We ran MS0 on TaVMn4Ga2 in I4/mmm (remark: doubtful) and found that its atomic volume is 12.7 Å3/atom.

We ran SCAN+rVV10 on BClBrI in P2_1/m, no. 11 (pressurized to 2 GPa) and found that its atomic volume is 27.1 Å3/atom.

We ran MACE-MPA-0 (machine-learned potential) on AuNi in R-3m, no. 166 and found that its atomic volume is 14.8 Å3/atom.

When ordered Sr0.5Ca0.5Sb2 in P-1, no. 2 (-1% (001) biaxial strain) is calculated with r2SCAN+rVV10, the atomic volume is 30.0 Å3/atom.